DFT results

amorphous InGaZnO4, Ga atom (bonded to 4 O; 3.75 Å from the defect) at an O vacancy (charge +2; the missing O was bonded to 2 In, 1 Ga and 1 Zn; nearest metals Zn at 2.5 Å, In at 2.5 Å, Ga at 2.7 Å, In at 2.8 Å and Zn at 3.1 Å) by HSE06 on r2SCAN geometries (remark: such values missed their lab check; a learned potential made the glass) => nuclear quadrupole coupling constant C_Q of ⁷¹Ga -20.4 MHz
Mo(110) with one Mo atom 2.1 Å below the surface replaced by F, off-site relaxation of F by RPBE on rescaled rev-vdW-DF2 geometries (remark: the same calculation in rev-vdW-DF2 missed its lab check on pure metals; metastable, as the impurity lies over 1 eV lower away from the site) => ΔE for host + HF(g) → host with F replacing one Mo + ½ H2(g) + Mo(s) 4.03 eV, segregation energy ΔE_seg referenced to a like site 4.4 Å beneath the surface (negative values favour this site) -0.01 eV
Ni substituting for one Si atom at a depth of 0.6 Å in Co/Si-terminated CoSi(100) by RPBE on rescaled rev-vdW-DF2 geometries (remark: the same calculation in rev-vdW-DF2 missed its lab check on pure metals) => segregation energy ΔE_seg referenced to a like site 4.4 Å beneath the surface (negative values favour this site) -0.10 eV
the gas-phase reaction [CuBr]2 → 2 CuBr by a collision-limit estimate on CCSD(T)//PBE0-D3(BJ) (remark: not checked against measurements) => log10 k∞ (s⁻¹), upper bound, 200 °C -9.0, log10 k∞ (s⁻¹), upper bound, 300 °C -4.5, log10 k∞ (s⁻¹), upper bound, 400 °C -1.3
gas-phase dissociation IrCp(CO)(PF3) → IrCp(CO) + PF3 by ωB97M-V//ωB97X-D3(BJ) (remark: not checked against measurements; a ground state's spin is unsure) => bond dissociation energy D_0 2.91 eV
Ru vacancy in a stack of amorphous Al2O3 between Ru(0001) electrodes, outermost electrode layer at interface 1, site coordinated by 1 O + 9 Ru, 10.5×10¹³ cm⁻² by HSE06 (remark: one site in one model; includes a wider rearrangement of the stack; run without spin; only its sign was checked against measurements) => electron barrier shift (positive for an increase in effective work function) -0.09 eV
an O vacancy near the interface of HfO2/SiO2 on Si(001), 0.1 Å into the amorphous SiO2 from interface 1, the upper (001) face of Si against SiO2, at a site bonded to 2 Si by HISS (remark: one site in one model; the same calculation in HSE06 missed its lab check) => effective correlation energy U (negative for negative-U behavior), charge state -1 -1.61 eV
HfN in Fm-3m, randomly distributed Ti_Hf substitutional defects, 12.0 defects per 100 lattice sites, i.e. 24% of the Hf sublattice by GGA-PBEsol => root-mean-square displacement of atoms from their ideal lattice positions 0.04 angstrom, largest principal strain against the perfect crystal at equal volume (in any cell, uncertain by up to 2 points) 0.2 %
anatase cell of 8 TiO2 units with 1 of its oxygen atoms replaced by sulfur, stress-free, space group Cm, the ideal anatase cell's axes a ≤ b by LDA (remark: the same calculation in r2SCAN+rVV10 missed its lab check; functionals give different space groups; the cell is polar, so this may be a frozen ferroelectric's response) => soft phonon frequency for polarization along a 257 cm^-1, frequency of the b-polarised soft phonon 44 cm^-1, frequency of the soft mode polarized along c 329 cm^-1, soft-mode dielectric strength normalised to the sum over all polar phonons (E ∥ a) 0.25, ratio of the soft-mode dielectric strength to the ionic permittivity along b 0.74, ratio of the soft-mode dielectric strength to the ionic permittivity along c 0.41
the gas-phase dissociative electron attachment e⁻ + TiCl2Br2 → TiClBr2 + Cl⁻ by PBE0-D3(BJ)//ωB97X-D3(BJ) (remark: not checked against measurements) => Eth (thermochemical, 0 K) 0.28 eV
host-network oxygen near the interface of a-In2O3 covered by a-HfO2, 1.0 Å into the amorphous HfO2 from interface 1, total charge +1, reaction: O-H → H on another O, sought towards the channel's middle by HISS (remark: one path at one site in one model; not checked against measurements) => reverse barrier 0.69 eV
S substitutional at the Se site of freestanding single-layer 1T-HfSe2 by r2SCAN+rVV10 => stable defect charge q (EF = midgap) 0.00 e